First-principles data

According to PET-OMat-S (machine-learned potential), K2TeS2 (Cmc21) has a cell volume per atom of 30.6 A^3/atom.
At the HSE06 hybrid DFT level, LaMgPt2Sc2 (C2/m) shows a density of states N(E) averaged over approximately EF ± 0.4 eV of 0.641 states/eV per atom.
According to DFT (PBEsol), AgCuSe2SiTe2Zn (P1) has an electron effective mass m* of 0.08 m₀.
According to rVV10, HfTiN2Br2 (P2/m) has a cell volume per atom of 17.8 A^3/atom.
According to OFR2, CdLaSn (P6_3/mmc) has a computed Eg of 0.00 eV.
According to HSE06 hybrid DFT, Cd3Zn4Te7 (R3m) has a computed lowest direct band-gap energy E_dir of 1.681 eV.
According to r2SCAN+SOC, Ge2MoTi2 (C2/m) has a cell volume per atom of 16.3 A^3/atom.
At the HSE06 hybrid DFT level, PdSb3Zr2 (P-4m2) (-1.5% biaxial strain in the (001) plane) (remark: without LO-TO splitting) shows a maximum zone-center phonon frequency (no LO-TO splitting) of 204 cm⁻¹.
According to DFT-LDA, CCa2Ge2Os2 (C2/m) (on the lattice of Ca2Fe2Ge2C) has a density of states N(E) averaged over approximately EF ± 0.2 eV of 0.347 states/eV per atom.
According to SCAN0, AlB7N8 (P3m1) has a computed lowest direct band-gap energy E_dir of 7.251 eV.
According to PET-OMat-S+D3(BJ) (machine-learned potential), BeS2SeTeZn3 (Amm2) has an E_form of -0.69 eV/atom.
According to r2SCAN meta-GGA, As2O7Zn2 (C2/m) (on the lattice of Mn2As2O7) has a min. optical phonon freq. at Γ (imag. as negative) of -66.26 cm⁻¹.